{"compound": "monoclinic MgRuO4", "space_group": "P2/c", "method": "r2SCAN+rVV10", "formation energy from the elements [eV per atom]": -1.7}
{"compound": "monoclinic TlAuBr4", "space_group": "C2/c", "method": "HSE06", "computed lowest direct bandgap [eV]": 2.18, "computed band gap in the presence of spin-orbit coupling [eV]": 2.06}